Au3 Hf1 Na1 Te4 in No. 215 / r2SCAN+rVV10 / energy above the convex hull 103 meV/atom / cohesive energy per atom 3.70 eV/atom / mass per unit volume 7.91 g cm⁻³ / formation energy with SOC -0.440 eV/atom
eta-Ti₃N₂ / DFT-r2SCAN / titanium 3d occupation number per atom 2.6 / titanium 3d band centre (filled states only, Fermi level at zero) -2.63 eV / nitrogen 2p occupation number per atom 4.2 / nitrogen 2p band centre (filled states only, Fermi level at zero) -5.44 eV
Cu2 Mg1 Si1 in No. 63 / DFT-r2SCAN / resistivity–mean free path product along the worst axis 12.7 ×10⁻¹⁶ Ω m²
Ge1 O3 Sn1 in No. 148 / DFT-r2SCAN / electron effective mass m* 0.66 m0